Computed values

HISS gives V_O + H near the interface of a-HfO2 on a-In3GaZn2O8 (1.2 Å into the a-In3GaZn2O8 from interface 1) (remark: one site in one model; the passivant doesn't stay bonded at the defect; a nearby site is lower; a lower state of another sort isn't counted; includes a wider rearrangement of the stack; its depth differs with its charge; the same calculation in HSE06 missed its lab check) a Fermi level above the amorphous In3GaZn2O8 VBM at which charge states +3 and +2 have equal formation energy of 1.53 eV.
HSE06+rVV10 on r2SCAN+rVV10 geometries predicts that one Fe atom on suspended single-layer 1H-WSe2 with a pair of neighbouring V_Se in the upper face (at its adsorption site for approach from above, sheet supercell of 79 atoms) has a top filled electronic level, measured from the vacuum level on the side where the atom sits of -4.71 eV and an E_LUMO vs. vacuum level on the side with the atom of -3.96 eV.
DD-r2SCAN predicts that a C-on-O substitution (C_O) in baddeleyite-type hafnium oxide (O site type: 3 × Hf at mean 2.08 Å, spin polarization 0 μB at q = +6 and 1 μB at q = +5) (remark: it has rearranged away from the named sites; one charge is never the lowest (negative U); an unsure charge correction) has a (6+/5+) transition level above the valence band of 3.07 eV and a (6+/5+) transition level below the conduction band of 3.51 eV.
transition-state theory on r2SCAN+rVV10 predicts that the etch step ClF3(g) → ClF2 (near the surface, with no covalent bond to it) + F (on 1 B), where the ClF2 is held as an anion (ClF3 breaking its Cl-F bond) on monolayer h-BN (lateral cell size: 1.35 nm²) (remark: not checked against measurements; a spin crossing wasn't calculated) has a log10 of the forward rate per vacant site (s⁻¹) from the gas at a reactant partial pressure of 1 Torr and 25 °C of -3.7, a log10 of the forward rate per vacant site (s⁻¹) from the gas at a reactant partial pressure of 1 Torr and 250 °C of -1.2, a log10 of the forward rate per vacant site (s⁻¹) from the gas at a reactant partial pressure of 1 Torr and 600 °C of 0.4, a log10 of the rate constant in s⁻¹ for passage from the adsorbed state through the TS at 25 °C of 1.0, a log10 of the rate constant in s⁻¹ for passage from the adsorbed state through the TS at 250 °C of 6.2 and a log10 of the rate constant in s⁻¹ for passage from the adsorbed state through the TS at 600 °C of 8.9.
transition-state theory on rev-vdW-DF2//r2SCAN+rVV10 predicts that the reaction Ru(PhEt)(Et-chd) → Ru(PhEt)* + Et-chd (Ru(PhEt)(Et-chd) = (1-ethyl-1,4-cyclohexadiene)(ethylbenzene)ruthenium) at a full inhibitor layer of acetic acid (bound by AcOH + NH2* → C2H3O2* + NH3; 4.3 per nm²), less one molecule per cell, on amorphous Si3N4, surface groups: 4.3 NH2/nm² + 4.3 NH/nm² (A = 1.16 nm², P = 10 Pa) (remark: not checked against measurements; from a constrained structure, not a true saddle; its edge-sharing tetrahedra may be unusually reactive; one patch of a glass that a learned potential made; the slab has a lower form; with estimated vibrations) has a log10 of the reaction probability per impingement at T = 250 °C of -18.6.
PBEsol on r2SCAN+rVV10 geometries predicts that anatase-phase TiO2 with 1 In substituted for Ti and 1 H inserted interstitially in a cell of 8 formula units (lowest-energy configuration found, zero stress, space group Cm, ideal anatase axes with a ≤ b) (remark: this method missed its lab check) has an optical dielectric constant ε_opt (E ∥ a) of 6.55, an ε_∞ along b of 5.90 and an ε^∞_cc of 5.82.
HSE predicts that interstitial Cu in HfZrO4 (space group P-1) (an ordered alloy) (remark: a lower state may be missing; less sure for a partly filled d or f shell; the host's gap may be too narrow; this method missed its lab check) has a (3+/2+) triple donor level above the valence band of 0.72 eV, a (3+/2+) triple donor level below the conduction band of 4.73 eV, a (2+/+) double donor level above the valence band of 2.43 eV, a (2+/+) double donor level below the conduction band of 3.02 eV, a (+/-) transition level above the valence band of 4.74 eV and a (+/-) transition level below the conduction band of 0.71 eV.
r2SCAN with semicore states gives an O atom (bonded to 1 In and 3 Zn at 2.01 to 2.20 Å) in amorphous 5:1:3 indium-gallium-zinc oxide (quenched structure 3, no defects) (remark: such values missed their lab check; a learned potential made the glass) a C_Q(¹⁷O) of 2.13 MHz.
LC-ωPBE-D3(BJ)/SMD//B3LYP-D4 predicts that the aqueous cleavage of the Ga-O bond of [Ga(OH)3-OSi(OH)3]⁻ (a cluster model of a silicate of Ga) by HF with H3O⁺ (3 further explicit waters, etchant at 1 mol/L, its parts already together, a path on which the metal first binds the new group) (remark: this method missed its lab check; includes the metal's uptake of water; the metal may hold too few waters; forms with a further bridge, which can be much lower, were left out) has a complexation free energy at 25 °C (reactant complex minus separated reactants) of -40.2 kJ/mol, a ΔG‡(TS1) vs. separated reactants (Ga–F formation, 25 °C) of -12.9 kJ/mol, a Gibbs free energy of the first intermediate (bond intact, new non-water ligand on the metal) relative to the separated reactants at 25 °C of -49.7 kJ/mol, a ΔG of TS2 vs. separated reactants (H transfer, 25 °C) of -39.0 kJ/mol, a Gibbs free energy of the second intermediate (bond intact, new non-water ligand on the metal) relative to the separated reactants at 25 °C of -39.0 kJ/mol and a Gibbs free energy of TS3 (Ga-O bond cleavage) relative to the separated reactants at 25 °C of -23.3 kJ/mol.
RPBE-D3//r2SCAN+rVV10 gives MeOH adsorbed on Si(110), with one H on each top Si atom (not dissociated, surface concentration 0.80E14 cm-2) (remark: not checked against measurements) an electronic adsorption energy ΔE_ads, exothermic negative of -0.20 eV.
r2SCAN with half a core hole gives a hydroxyl's O at interstitial H (charge +1) in reduced-density amorphous InGaZnO4 (ρ = 5.53 g cm⁻³) (remark: such values missed their lab check; a learned potential made the glass; some sites aren't minima in HSE06; some sites include a lasting rearrangement of the glass) an O K-edge absorption centroid shift relative to the same atom without the defect, averaged over 16 sites of 1.32 eV, a shift in the centre of gravity of the O K-edge absorption with respect to the same atom in the absence of the defect, minimum across 16 sites of 0.97 eV, an O K-edge absorption centroid shift relative to the same atom without the defect, maximum over 16 sites of 1.72 eV and an O K-edge NEXAFS centroid shift scatter (1σ, N = 16 sites) of 0.24 eV.
transition-state theory on optB88-vdW//r2SCAN+rVV10 gives MoO2Cl2 adsorbed on a full inhibitor layer of aniline (bound by aniline → C6H6N* + H*; 1.4 per nm²), less one molecule per cell, on dried a-SiO2 with strained, exposed Si sites and 1.4 free OH/nm² (1.45 nm² periodic slab model) (remark: not checked against measurements; one patch of a glass that a learned potential made; the slab has a lower form; with estimated vibrations) a k_B T² d ln k_des/dT for molecular desorption at 400 °C of 0.76 eV, a log10 of the rate constant for non-dissociative desorption in s⁻¹ at 250 °C of 9.9, a log10 of the rate constant for non-dissociative desorption in s⁻¹ at 400 °C of 11.6 and a log10 of the rate constant for non-dissociative desorption in s⁻¹ at 550 °C of 12.6.
r²SCAN predicts that Cl on O's site in amorphous Ga-Zn oxide (Ga:Zn = 1:1) (at an O site originally bonded to Ga at 1.79 Å, Zn at 1.90 Å, Zn at 1.95 Å, Fermi level at the conduction band minimum, against ½Cl2 and ½O2) (remark: a learned potential made the glass; not checked against measurements; one site in one model) has an E_f (q = +1) of 1.88 eV.
LC-ωPBE-D3(BJ)/SMD//B3LYP-D4 predicts that the aqueous cleavage of the Si-O bond of Si(OH)2F-OSiH3 (a cluster model of SiO2) by water (helped by acetic acid) (explicit solvation by 3 further H2O, 1 mol dm⁻³ etchant, by an associative mechanism) (remark: this method missed its lab check) has a ΔG‡(25 °C, largest rise from reactants or any earlier minimum) of 56.5 kJ/mol and a common logarithm of the transition-state theory (TST) rate per bond per second in 1 molar etchant at 25 °C of 2.9.
transition-state theory on r2SCAN+rVV10 predicts that the reaction Si-O + H2O → Si-OH + H-O of one molecule with one Si-O bond in amorphous SiOₓ with x = 1.5 (modelled as Si44O66) (at one 1.63 Å bond picked for a low product, with the attacked Si bonded to 4 O, and the leaving O to 2 Si at an angle of 153° to the bond) (remark: not checked against measurements; the glass is a bond-switching model; no tunnelling or back reaction) has a lg A at 900 °C (prefactor A in s⁻¹, incl. ZPVE contribution) of 12.5.
RPBE + defect scattering theory predicts that Ru on Ta's site in Ta (space group Im-3m) has a specific residual resistivity (dilute limit) of 1.87 μΩ cm per at.%.